Calculated properties

r2SCAN+U+rVV10 run on FeTa2O6 (P-1) finished: formation energy = -2.7 eV/atom
DFT-HSE06 run on AgPN2 (No. 122) finished: formation energy = -0.1 eV/atom
DFT-r2SCAN run on MnBe2 (Fd-3m) finished: formation energy = -0.2 eV/atom
DFT-r2SCAN run on Ta5Re2Os8Al5 (No. 139) finished: formation energy = -0.6 eV/atom
DFT-r2SCAN run on Li3FeN2 (No. 115) finished: formation energy = -0.5 eV/atom
DFT-r2SCAN run on GaAl2BN4 (P21) finished: formation energy = -1.3 eV/atom
DFT-r2SCAN run on Nb2SiO5 (No. 2) finished: formation energy = -2.7 eV/atom
r2SCAN+rVV10 run on Ag4P3 (No. 2), spin-restricted finished: formation energy = 0.0 eV/atom